Computed values

Compound & Case & Functional & Remark & Result \\
\hline
bare Ru(0001) & reaction [C6H8]H* + RuO4 → [C6H8]ORuO2(OH)* at a full inhibitor layer of 1-hexyne (bound by BuCCH → C6H9* + ½ H2; 6.3 per nm²), 1.57 nm² cell & r²SCAN+rVV10 & an unconfirmed saddle & r‡(H–O) for the reacting atoms 1.10 Å; r‡(C–O) for the reacting atoms 2.27 Å; r‡(C–H) for the reacting atoms 1.49 Å \\
amorphous HfO2 with 6.7 OH per nm² & reaction O-H* + Hf(OiPr)4 → O-Hf(OiPr)3* + iPrOH (Hf(OiPr)4 = tetraisopropoxohafnium) at a full inhibitor layer of (dimethylamino)trimethylsilane (bound by SiMe3(NMe2) + H* → SiC3H9* + C2H7N; 2.5 per nm²), less one molecule per cell,, 1.19 nm² cell & r²SCAN+rVV10 & one patch of a glass that a learned potential made & minimum reacting H-O separation at the transition state among 4 0.97 Å; reacting H-O distance at the transition state, longest of 4 2.34 Å; smaller reactive Hf-O separation at the transition state 2.12 Å; longer reacting Hf-O distance at the transition state 2.14 Å \\